Simulation summary

Calculations on Fe3Pt2Al (P2/m) with r²SCAN yield a bulk modulus of 190 GPa.

Calculations on MgSc2Te6Zr (P-31m, trigonal) with r2SCAN+rVV10 yield a bulk modulus of 34 GPa.

Calculations on B2CuPt2 (P-3m1, trigonal) with r²SCAN yield a bulk modulus of 144 GPa.

With r2SCAN+rVV10, we obtain for Cd5HgLi12S12 (P-42m, tetragonal) a bulk modulus of 51 GPa.

Calculations on GeO6Sr2Ti (P4/mmm, tetragonal) with r²SCAN yield a bulk modulus of 193 GPa.

With r²SCAN, we obtain for B12V5 (C2/m, monoclinic) a bulk modulus of 285 GPa.

With r2SCAN+rVV10, we obtain for Ga2SrTe4 (P4/nbm, tetragonal) a bulk modulus of 29 GPa.

With r²SCAN, we obtain for BCr2Si3Ta3 (P63/mcm, hexagonal) a bulk modulus of 198 GPa.

Calculations on Ca9In2O12 (P1, triclinic) with r²SCAN yield a bulk modulus of 95 GPa.

Calculations on Pt2PdSi (Cmcm) with r²SCAN yield a bulk modulus of 212 GPa.

With r2SCAN+rVV10, we obtain for Ag4In5Li5S20Tl4Zn2 (I-4, tetragonal) a bulk modulus of 50 GPa.

Calculations on Ba2HfO6Pd (Fm-3m, cubic) with r²SCAN yield a bulk modulus of 168 GPa.

With r²SCAN, we obtain for Chevrel-phase MgMo3Se4 (P-1, triclinic) a bulk modulus of 53 GPa.

Calculations on ordered In0.25Ga0.75Sb0.75As0.25 (R3m, rhombohedral) with r2SCAN+rVV10 yield a bulk modulus of 57 GPa.

With r²SCAN, we obtain for LaPd3O4 (Pm-3n) a bulk modulus of 182 GPa.

Calculations on Na4NiGe4O6 (F-43m) with r²SCAN yield a bulk modulus of 78 GPa.

Calculations on Ba6Mg2MnSnMo2O18 (Immm) with r²SCAN yield a bulk modulus of 138 GPa.

Calculations on BaNb3O9RbTa2 (P4mm, tetragonal) with r²SCAN yield a bulk modulus of 207 GPa.

Calculations on LiZr2O2N (P-3m1) with r²SCAN yield a bulk modulus of 145 GPa.

Calculations on O4PdTe (Cmmm, orthorhombic) with r²SCAN yield a bulk modulus of 191 GPa.

Calculations on Os2Nb4N3 (R3m) with LDA yield a bulk modulus of 334 GPa.

With r²SCAN, we obtain for BCsF16Mg6 (C2/m, monoclinic) a bulk modulus of 43 GPa.

With r2SCAN+rVV10, we obtain for Al2Sb4SnZn (I-4, tetragonal) a bulk modulus of 54 GPa.

With r²SCAN, we obtain for Cr3O4Sr (Pm-3n, cubic) a bulk modulus of 157 GPa.